Computed values

BiHg2BeF7 (Pc) by HSE06 -> formation energy -2.25 eV per atom